DFT results

1. Pt (space group Fm-3m), Ar trapped at a vacancy: r²SCAN (remark: not checked against measurements; run without spin, though r2SCAN would give the crystal moments; the small cell strains the interstitial, raising its energy) common logarithm of the vacancy content per matrix atom that puts half of the Ar in Ar–vacancy complexes at 100 °C -71.2, common logarithm of the vacancy content per matrix atom that puts half of the Ar in Ar–vacancy complexes at 400 °C -39.1, common logarithm of the vacancy content per matrix atom that puts half of the Ar in Ar–vacancy complexes at 800 °C -24.2
2. titanium monoaluminide (space group P4/mmm), Ar bound to the Al vacancy: RPBE on rescaled r2SCAN geometries (remark: not checked against measurements; run without spin, though r2SCAN would give the crystal moments) common logarithm of the vacancy content per matrix atom that puts half of the Ar in Ar–vacancy complexes at 100 °C -60.4, common logarithm of the vacancy content per matrix atom that puts half of the Ar in Ar–vacancy complexes at 400 °C -33.8, common logarithm of the vacancy content per matrix atom that puts half of the Ar in Ar–vacancy complexes at 800 °C -21.5